According to rev-vdW-DF2, the band of the bend of OH bonded to Si (mixed with the Si-O stretch of OH bonded to Si; the higher in wavenumber of 2 such; one mode per cell) at the reacting site after the step Hf-O-H* + SiCl4 → Hf-O-SiCl3* + HCl (earlier: HfCl4 binds at O-H and loses Cl as HCl, then H2O replaces the grafted group's Cl with OH, releasing HCl (three times)) on α-cristobalite SiO2(101) with 4.9 single silanols per nm² (1.6 nm² cell) (remark: such values missed their lab check in r2SCAN+rVV10; the product may have lower forms) has a ν̃_harm of 1014 cm⁻¹.